{"formula": "metallic lithium", "sg": "Im3̄m", "case": "uniaxial strain ε = +2.4% along [001]", "xc": "HSE06", "average DOS within approximately ±0.2 eV of the Fermi level [states/eV per atom]": 0.401, "average vF [10⁵ m/s]": 10.12, "strain energy [meV/atom]": -0.224, "uniaxial stress (tension positive) [GPa]": 0.043}